Q: What does HSE06 give for YAlSi2 (space group P-3m1)?
A: The mean atomic volume is 19.5 Å³ per atom.